amorphous InGaZnO₄ generated with a cooling rate of 270 K/ps, hydroxyl's O at interstitial H (charge +1)
functional: r2SCAN with a full core hole
remark: such values missed their lab check; a learned potential made the glass; some sites include a lasting rearrangement of the glass
O K-edge XAS leading-edge position at a cross section of 0.25 Mb, averaged across the 3 absorbing atoms each bonded to 1 In, 1 Ga and 1 Zn, with 1 eV broadening and energies calibrated to the measured ZnO peak: 533.79 eV
spectral center of mass of the oxygen K-edge XAS within 528–548 eV, after 1 eV broadening and alignment to the measured ZnO peak, mean over 16 sites: 539.45 eV
O K-edge absorption centroid (528–548 eV, 1 eV broadening, calibrated to the measured ZnO peak, minimum over 16 sites): 539.08 eV
centroid energy E_c of the O K-edge X-ray absorption spectrum (integration window 528–548 eV, 1 eV broadening, measured ZnO peak as energy calibrant, largest value for 16 sites): 539.99 eV
1σ spread of the O K-edge absorption centroid over 16 sites: 0.26 eV
mean O K-edge absorption centroid energy of the 3 O atoms bonded to 2 In and 1 Zn (window 528–548 eV, broadening 1 eV, energy scale calibrated to the measured peak of ZnO): 539.31 eV

amorphous indium gallium oxide with an atomic In:Ga ratio of 3:1, mean spectrum of 8 random O atoms, no defects, quench #4, broadening = 1 eV, energy calibrated to expt. ZnO peak
functional: LAK with a full core hole on r2SCAN geometries
remark: such values missed their lab check; a learned potential made the glass
O K-edge absorption threshold (taken at a cross-section of 0.25 Mb): 531.77 eV
center of gravity of the O K-edge absorption from 528 to 548 eV: 538.47 eV
X-ray absorption peak energy E_p (O K edge, 1st of 2 peaks): 533.7 eV
O K-edge absorption peak energy (2nd of 2 peaks): 538.1 eV

amorphous oxide with a metal composition of In:Ga:Zn = 2:1:2, O atom (neighbours Zn at 2.05 Å (which has 4 O), In at 2.16 Å (5 O), In at 2.32 Å (5 O), In at 2.32 Å (5 O)), no defects, quench #1, broadening = 1 eV, energy calibrated to expt. ZnO peak
functional: r2SCAN with a full core hole
remark: such values missed their lab check; a learned potential made the glass
O K-edge absorption threshold (taken at a cross-section of 0.25 Mb): 530.99 eV
center of gravity of the O K-edge absorption from 528 to 548 eV: 538.29 eV
X-ray absorption peak energy E_p (O K edge, 1st of 5 peaks): 532.7 eV
O K-edge absorption peak energy (2nd of 5 peaks): 535.6 eV
photon energy at the 3rd of 5 O K-edge absorption maxima: 538.3 eV
photon energy of the 4th of 5 absorption maxima at the oxygen K edge: 540.5 eV

amorphous indium zinc oxide with an atomic In:Zn ratio of 1:3, O atom (neighbours Zn at 2.08 Å (which has 5 O), Zn at 2.09 Å (5 O), In at 2.10 Å (5 O), In at 2.12 Å (5 O)), no defects, quench #2, broadening = 1 eV, energy calibrated to expt. ZnO peak
functional: r2SCAN with a full core hole
remark: such values missed their lab check; a learned potential made the glass
O K-edge absorption threshold (taken at a cross-section of 0.25 Mb): 531.15 eV
center of gravity of the O K-edge absorption from 528 to 548 eV: 538.60 eV
X-ray absorption peak energy E_p (O K edge, 1st of 2 peaks): 532.4 eV
O K-edge absorption peak energy (2nd of 2 peaks): 539.3 eV